Simulation summary

[r2SCAN+rVV10] strontium gallium selenide (SrGa2Se4) (space group Cccm): u_rms(Se) along a at 298 K = 0.101 Å, Se rms displacement from equilibrium along b, ⟨u_b²⟩^(1/2), at 298 K = 0.109 Å, u_rms,∥c(Se, 298 K) = 0.107 Å
[r2SCAN+U] CaLaNiFeO6 (space group Pc): u_rms(Ni) along a at 298 K = 0.058 Å, Ni rms displacement from equilibrium along b, ⟨u_b²⟩^(1/2), at 298 K = 0.058 Å, u_rms,∥c(Ni, 298 K) = 0.058 Å, u_rms(Fe) along a at 298 K = 0.055 Å, Fe rms displacement from equilibrium along b, ⟨u_b²⟩^(1/2), at 298 K = 0.056 Å, u_rms,∥c(Fe, 298 K) = 0.056 Å
[DFT (r2SCAN)] SrAc2H4S2 (space group I4/mmm): u_rms,∥c(Sr, 298 K) = 0.109 Å, Sr RMS displacement ⊥ c at 298 K = 0.088 Å, u_rms,∥c(Ac, 298 K) = 0.083 Å, Ac RMS displacement ⊥ c at 298 K = 0.073 Å, u_rms,∥c(H, 298 K) = 0.154 Å, H RMS displacement ⊥ c at 298 K = 0.164 Å
[DFT (r2SCAN)] KBC4N4 (space group I41/a): u_rms,∥c(K, 298 K) = 0.177 Å, K RMS displacement ⊥ c at 298 K = 0.188 Å, u_rms,∥c(B, 298 K) = 0.159 Å, B RMS displacement ⊥ c at 298 K = 0.157 Å, u_rms,∥c(C, 298 K) = 0.172 Å, C RMS displacement ⊥ c at 298 K = 0.168 Å
[DFT (r2SCAN)] copper aluminum chromium selenide (CuAl2Cr3Se8) (space group R3m): u_rms,∥c(Se, 298 K) = 0.081 Å, Se RMS displacement ⊥ c at 298 K = 0.082 Å
[r2SCAN+rVV10] ordered InAs0.75P0.25 (space group Pmm2): u_rms(In) along a at 298 K = 0.110 Å, In rms displacement from equilibrium along b, ⟨u_b²⟩^(1/2), at 298 K = 0.110 Å, u_rms,∥c(In, 298 K) = 0.111 Å, u_rms(As) along a at 298 K = 0.102 Å, As rms displacement from equilibrium along b, ⟨u_b²⟩^(1/2), at 298 K = 0.102 Å, u_rms,∥c(As, 298 K) = 0.103 Å
[DFT (r2SCAN)] Sr2PdH4 (space group Pnma): u_rms(Sr) along a at 298 K = 0.101 Å, Sr rms displacement from equilibrium along b, ⟨u_b²⟩^(1/2), at 298 K = 0.104 Å, u_rms,∥c(Sr, 298 K) = 0.102 Å, u_rms(Pd) along a at 298 K = 0.099 Å, Pd rms displacement from equilibrium along b, ⟨u_b²⟩^(1/2), at 298 K = 0.100 Å, u_rms,∥c(Pd, 298 K) = 0.100 Å
[DFT (r2SCAN)] AlVO4 (space group C2/m): u_rms(Al) along a at 298 K = 0.061 Å, Al rms displacement from equilibrium along b, ⟨u_b²⟩^(1/2), at 298 K = 0.055 Å, u_rms,∥c(Al, 298 K) = 0.063 Å, u_rms(V) along a at 298 K = 0.052 Å, V rms displacement from equilibrium along b, ⟨u_b²⟩^(1/2), at 298 K = 0.057 Å, u_rms,∥c(V, 298 K) = 0.057 Å